When gaseous LiI⁻ (doublet, anion of: lithium iodide) is calculated with ωB97X-D3(BJ), the Hirshfeld charge on the Li atom is -0.38 e, the Hirshfeld charge on the I atom is -0.62 e, the Hirshfeld spin population on the Li atom is 0.97 and the Hirshfeld spin population on the I atom is 0.03.